Calculated properties

Calculations on Y2VB6 (P6/mmm) with DFT-r2SCAN yield a permittivity at 633 nm (ε1) of 5.7 and a permittivity at 633 nm (ε2) of 17.
With r2SCAN+rVV10, we obtain for Y6BiAs3Se2 (C2/m) a permittivity at 633 nm (ε1) of 6.4 and a permittivity at 633 nm (ε2) of 4.8.
Calculations on Ge1 Hg2 Po4 (I-4, tetragonal) with r2SCAN+rVV10 yield a permittivity at 633 nm (ε1) of 11 and a permittivity at 633 nm (ε2) of 17.
Calculations on Ca3 Cu2 Ga4 (C2/m, monoclinic) with DFT-r2SCAN yield a permittivity at 633 nm (ε1) of -5.8 and a permittivity at 633 nm (ε2) of 17.
Calculations on Ca2Pd5Zn12 (R-3m) with DFT-r2SCAN yield a permittivity at 633 nm (ε1) of -17 and a permittivity at 633 nm (ε2) of 14.
Calculations on MgRhGe (P4/nmm) with DFT-r2SCAN yield a permittivity at 633 nm (ε1) of 1.7 and a permittivity at 633 nm (ε2) of 17.
With DFT-r2SCAN, we obtain for Ag5 Ir1 Sc6 (Immm, orthorhombic) a permittivity at 633 nm (ε1) of -2.9 and a permittivity at 633 nm (ε2) of 8.5.
Calculations on Pd2AgBi2 (Immm) with DFT-r2SCAN yield a permittivity at 633 nm (ε1) of -7.8 and a permittivity at 633 nm (ε2) of 20.
With DFT-r2SCAN, we obtain for Ga3 Nb12 Sn1 (Pmmm, orthorhombic) a permittivity at 633 nm (ε1) of 0.43 and a permittivity at 633 nm (ε2) of 28.
Calculations on Al1 Pd4 Ti1 (C2/m, monoclinic) with DFT-r2SCAN yield a permittivity at 633 nm (ε1) of 2.7 and a permittivity at 633 nm (ε2) of 20.
With DFT-r2SCAN, we obtain for Au3 Mg2 Y3 Zn1 (Amm2, orthorhombic) a permittivity at 633 nm (ε1) of -4.2 and a permittivity at 633 nm (ε2) of 21.
With DFT-r2SCAN, we obtain for Ta5Ru6Pd (Immm) a permittivity at 633 nm (ε1) of 20 and a permittivity at 633 nm (ε2) of 31.